First-principles data

We ran HISS on a neutral Cu-on-Sn antisite in a sheet of Cu2SnBr6 (36-atom cell) (remark: doubtful) and found that its computed widest DOS gap near the Fermi level E_F is 0.855 eV. When a (001) slab of MgY2Se3 (approximately 9 Å thick, indexed in the ordered unit cell, with Dy on the outermost Y sites) is calculated with PBEsol+U, the DOS near E_F (about ±0.2 eV) is 1.462 states/eV per atom, the spin polarization near the Fermi level is -73.60 % and the largest atomic spin magnetic moment is 4.382 μ_B. We ran PBEsol on neutral V_Ti in Ti2WIn (space group #123) (vs. pure elements, 32 atoms/cell) and found that its E_form is 3.20 eV. When MgVO2 (space group #12) is calculated with optPBE-vdW, the computed widest DOS gap near the Fermi level E_F is 0.344 eV and the computed ε(lowest unoccupied) − ε(highest occupied) is 0.344 eV. When Y6CuSe3S2 (space group #12) is calculated with LDA, the DOS near E_F (about ±0.4 eV) is 0.426 states/eV per atom. We ran PBEsol+U on LaCrF6 (space group #225) and found that its K_0 is 85 GPa. When the (11-20) Ba2Pt6SiAs surface (space group #166) (t_film = 13.4 Å) is calculated with r2SCAN, the DOS near E_F (about ±0.2 eV) is 0.279 states/eV per atom. When the (110) surface of SrBiF5 (space group C2/c) (8.4 Å film) is calculated with r2SCAN, the computed direct gap E_g,dir is 5.655 eV. We ran PBE0-1/3 on TiTeSe4O12 (space group #2) and found that its optical transition energy (median) is 9.162 eV. We ran r2SCAN on a neutral Ir-on-Ta antisite in LaTa2Ir2 (space group I4/mmm) (25-atom cell) and found that its average outward breathing displacement of the defect's nearest neighbours is 0.197 Å and its largest displacement of a host atom is 0.200 Å. We ran MACE-MPA-0 (machine-learned potential) on neutral V_Ag (site 1 of 2) in RhPd12Ag3 (space group #123) (vs. pure elements, 32 atoms/cell) and found that its E_form is 1.39 eV. We ran r2SCAN on BaSrSnO4 (space group #63) and found that its computed VBM–CBM gap is 3.45 eV.